{"formula": "Ca₂CuInO₃S", "sg": "P4/nmm, #129", "case": "constrained to the Sr₂CuInO₃S lattice", "xc": "M06-SX", "computed band gap [eV]": 1.61}
{"formula": "ScBi₃Sb₂Te₉", "sg": "P3m1, #156", "case": "under uniaxial strain of +1% in the [112̄0] direction", "xc": "HSE06+D3", "computed band gap [eV]": 0.62}
{"formula": "Rb₂PuO₂Cl₄", "sg": "C2/m, #12", "xc": "optB88-vdW+U+SOC", "magnetization M [μB per atom]": 0.18}
{"formula": "Nb₂Co₃Cu", "sg": "R3̄m, #166", "case": "biaxially strained by +1% in the (101̄0) plane", "xc": "MVS", "near-Fermi-level density of states (DOS, window half-width ≈ 0.2 eV) [states/eV per atom]": 1.371}
{"formula": "La₃Si₂", "sg": "P4/mbm, #127", "case": "constrained to the Pu₃Si₂ lattice", "xc": "N12", "computed band gap [eV]": 0.00}
{"formula": "C10H10Ru", "sg": "Pnma", "xc": "TASK", "electron effective mass [m_0]": 2.06}
{"formula": "Rb₃SbTe₄", "sg": "I4̄3m, #217", "xc": "MACE-MPA-0 (machine-learned potential)", "VRH shear modulus G [GPa]": 3.00, "polycrystalline Young's modulus (Hill) [GPa]": 8.14, "c11 [GPa]": 19.45, "c12 [GPa]": 4.64, "c44 [GPa]": 1.46, "ν (Hill average)": 0.358}
{"formula": "Mg₃Sc₂O₆", "sg": "R3m, #160", "xc": "MACE-MPA-0 (machine-learned potential)", "lowest optical-branch frequency at the BZ center (negative for an imaginary mode) [cm⁻¹]": 67.91}
{"formula": "D023 MnPd3", "sg": "I4/mmm", "xc": "r²SCAN", "remark": "not the ground state", "magnetization M [μB per atom]": 1.26}
{"formula": "In₅Ga₂P₆As", "sg": "R3m, #160", "xc": "r²SCAN", "electron effective mass [m_0]": 0.09}
{"formula": "Pt₂Ni₃TiAl₆", "sg": "Amm2, #38", "case": "under uniaxial strain of +0.75% in the [100] direction", "xc": "GGA-PBEsol", "remark": "doubtful: the average over energy may be far from the value at the Fermi level itself, and can even change the other way", "near-Fermi-level density of states (DOS, window half-width ≈ 0.4 eV) [states/eV per atom]": 0.474}
{"formula": "Mg₃Pt₂Ga₄", "sg": "C2/m, #12", "xc": "WC", "computed band gap [eV]": 0.00}
{"formula": "ScNi₅", "sg": "P6/mmm, #191", "case": "strained +2.25% in shear between [11̄00] and [112̄0]", "xc": "r2SCAN+rVV10", "magnetization M [μB per atom]": 0.31}
{"formula": "Ta₂MoO₆", "sg": "P3̄1m, #162", "xc": "MACE-MPA-0 (machine-learned potential)", "lowest optical-branch frequency at the BZ center (negative for an imaginary mode) [cm⁻¹]": 55.59}
{"formula": "FePtCuNi₂", "sg": "Cm, #8", "case": "R3m configuration, 20% heteroatomic pairs", "xc": "MACE-MPA-0 (machine-learned potential)", "relative energy vs. the Pm ordering with 47% heteroatomic pairs [meV per atom]": 22.49}
{"formula": "C₆H₉BrN₂Se₂", "sg": "C2/c, #15", "xc": "MACE-MPA-0+D3(BJ) (machine-learned potential)", "VRH shear modulus G [GPa]": 3.25, "polycrystalline Young's modulus (Hill) [GPa]": 8.18, "ν (Hill average)": 0.257}